Calculated properties

Calculations on C4 I1 La3 N8 (P21/m, #11) with r²SCAN+rVV10 yield a formation energy per atom of -1.00 eV/atom.
With r²SCAN+rVV10, we obtain for B1 N1 U3 (Cmcm, #63) a formation energy per atom of -0.41 eV/atom.
With r²SCAN, we obtain for EuMn2Ge2 (I4/mmm) a crystallographic density Dx of 6.99 g cm⁻³, a signed distance to the hull of all other phases (positive above) of -134 meV per atom and an E_coh of 3.85 eV/atom.
With r²SCAN, we obtain for Ag1 Ba1 Gd1 Te3 (Cmcm, #63) a maximum on-site magnetic moment of 7.02 μ_B, a volume magnetization μ0M of 0.00 T and an E(lowest non-FM order) − E(FM) of 0.0 meV per magnetic atom.
Calculations on SrMn2P2 (P-3m1) with r²SCAN yield a V/N of 21.1 Å3/atom.
With r²SCAN, we obtain for ordered NaBr0.5Cl1.5 (C2/m, #12) a formation energy per atom of -1.41 eV/atom.
Calculations on claudetite II (As2O3) (P21/c) with r²SCAN+D4 yield a crystallographic density Dx of 4.05 g cm⁻³ and a signed distance to the hull of all other phases (positive above) of 5 meV per atom. Experiment gives it a density of 4020 kg/m³ (monoclinic (claudetite II)).
With PBE, we obtain for Si3 Ta5 U1 (C222, #21) a calculated energy gap of 0.00 eV.